* FeNiSe4 (space group C2/m): rVV10 magnetic moment 0.2 μB per atom
* Sc8Se3S4 (space group C2/m): DFT (r2SCAN) density of states within about 0.4 eV of the Fermi level 0.514 states/eV per atom
* NbNiCuAl (space group I-4m2): DFT (r2SCAN) volume 14 Å³ per atom
* monoclinic HfSSe (space group C2/m, monoclinic), 2D slab, 5 layers: rVV10 cleavage energy 0.4 J/m²
* orthorhombic Al8P5Sb3 (space group Amm2, orthorhombic), Ge substituting for P (GeP) (site 1 of 4), 1 in 20: DFT-PBEsol substitution energy 1.6 eV
* trigonal SrMgZn2Ge2 (space group P-3m1, trigonal): HSE12s calculated band gap 0.0 eV
* D022 TaPd3 (space group I4/mmm, tetragonal), Sc substituting for Ta (ScTa), 20% Sc: rev-vdW-DF2 density of states within about 0.4 eV of the Fermi level 0.423 states/eV per atom
* cubic hafnium(IV) nitride, Te substituting for Hf (TeHf), 1 in 24: DFT-PBEsol substitution energy 7.9 eV
* cubic NaPb4B3N6 (space group Im-3m, cubic): DFT (r2SCAN) density 7.415 g/cm³, mean distance to the nearest neighbour 1.817 Å, lattice constant a 7.569 Å, mean distance from Pb to its 6 nearest neighbours 2.732 Å
* Cd2SeTe (space group I-42d), (110) surface, 8.9 Å film: HSEsol electron affinity 3.9 eV
* WMoPt4, (110) film, about 8 Å thick, with V for the outermost Mo: hybrid DFT (HSE06) density of states within about 0.2 eV of the Fermi level 0.567 states/eV per atom
* tetragonal LaYPd2 (space group P4/mmm, tetragonal), neutral Pd on the Y site (PdY), 32-atom cell: DFT-PBEsol density of states within about 0.4 eV of the Fermi level 0.710 states/eV per atom
* cubic Ca2RuH6(111) surface (space group Fm-3m, cubic), 16.4 Å film: DFT-PBEsol ionization energy 4.0 eV
* Ta2Mo2CN3 (space group P3m1), W substituting for Mo (next to 3 C and 3 N), 25% W: DFT (r2SCAN) density of states within about 0.4 eV of the Fermi level 0.311 states/eV per atom
* monoclinic Sr2ScTaO6 (space group C2/m, monoclinic), Re substituting for Ta (ReTa), 1 in 4: DFT (r2SCAN) net spin moment of the cell 2 μB
* YAg2Al (space group Fm-3m), (110) surface, 11.9 Å film: DFT (r2SCAN) surface energy 1.2 J/m²
* trigonal Hf2ZrTi3N6 (space group P3m1, trigonal), vanadium substituting for Hf (site 2 of 2), 1 in 8: r2SCAN+D3(BJ) (remark: doubtful: the average over energy may be far from the value at the Fermi level itself, and can even change the other way) density of states within about 0.4 eV of the Fermi level 0.329 states/eV per atom
* InGaTeS5 (space group P1): DFT (r2SCAN) formation energy -0.4 eV per atom
* rhombohedral AgCu6 (space group R-3, rhombohedral): DFT-PBEsol lowest optical phonon at the zone centre (negative if imaginary) 121.5 cm⁻¹
* rhombohedral CaPS3 (space group R-3, rhombohedral), neutral Ca interstitial (Ca_i), 40-atom cell: RS-DDH calculated widest gap near the Fermi level 3.215 eV, largest spin moment on one atom 0.046 μB
* orthorhombic Ti2Zn5Sn (space group Pbam, orthorhombic), Cd substituting for Zn (CdZn) (site 3 of 3), 1 in 20: hybrid DFT (HSE06) substitution energy 0.5 eV
* Rh2NiAl3 (space group P4/mmm), (110) surface, 4.2 Å film: DFT-PBEsol density of states within about 0.2 eV of the Fermi level 0.604 states/eV per atom
* ZrSn3S7Se (space group Pm), sheet, 1 layer: GW (G0W0@PBE) calculated band gap 1.8 eV
* monoclinic Sc3Sb2Te(100) surface (space group C2/m, monoclinic), 14.5 Å film: r2SCAN+SOC work function 3.6 eV
* monoclinic ZrSn2S4Se2 (space group C2/m, monoclinic), 2D slab, 1 layer: r2SCAN+rVV10 hole mass (harmonic mean over directions) 0.467 m_e
* tetragonal Hf2Ti7MnNb2N12 (space group I4mm, tetragonal), middle pair: hybrid DFT (HSE06) net spin moment of the cell 7.035 μB, largest spin moment on one atom 4.075 μB
* tetragonal Sr4AuGa (space group P4/mmm, tetragonal): DFT (r2SCAN) (remark: doubtful: it includes the strain energy of another functional's geometry) formation energy -0.4 eV per atom
* tetragonal Cu2InAlTe4 (space group I-42m, tetragonal): hybrid DFT (HSE06) lattice constant a 6.141 Å, lattice constant c 12.32 Å
* ZrS2Br2, Cl substituting for Br in a sheet, 3.57% Cl: DFT-PBEsol (remark: doubtful: the result may have an error that comes from the set-up or the analysis) electron affinity 4.6 eV
* Ba2AuSi (space group R3m), (11-20) surface, 6.7 Å film: r2SCAN+SOC density of states within about 0.2 eV of the Fermi level 0.527 states/eV per atom
* orthorhombic Sc2MnRh3(100) surface (space group Cmmm, orthorhombic), 6.5 Å film: DFT (r2SCAN) work function 4.2 eV
* tetragonal Mg4ScSe5 (space group I4/mmm, tetragonal), Cd substituting for Mg (CdMg) (site 2 of 2), 1 in 20: hybrid DFT (HSE06) (remark: doubtful: it includes the strain energy of another functional's geometry) substitution energy 1.6 eV